First-principles data

When BN in the cubic F-43m structure with 6.25% of the B atoms replaced by C (5.3×10²¹ cm⁻³) (non-SOC calculation, ordered array of charge-neutral dopants, undoped r2SCAN cell parameters, dopant point group 3m) is calculated with TASK on r2SCAN geometries (remark: not checked against measurements; the valence band edge is ill-defined), the calculated C p in-gap level position (majority spin, mean) relative to the valence band maximum is 3.62 eV, the calculated majority-spin C p in-gap band minimum relative to the VBM is 3.15 eV, the calculated E_top of the majority-spin C p gap level − E_VBM is 3.82 eV, the majority-spin C p gap-state occupancy is 100 % and the C projection of the majority-spin C p-like in-gap band is 46 %.